α-cristobalite SiO2(101) with a single-silanol density of 4.9 nm⁻², band of the symmetric N-C stretch of CH3 bonded to N (2 modes per cell) at the reacting site before the step O-Hf(C5H5)(NMe2)2* → O-HfH(C5H5)(NMe2)* + MeN=CH2 (earlier: HfCp(NMe2)3 binds at O-H and loses NMe2 as HNMe2), 1.6 nm² cell; DFT-PBEsol (remark: not checked against measurements); per-cell infrared absorption intensity for light polarized normal to the surface 31 km/mol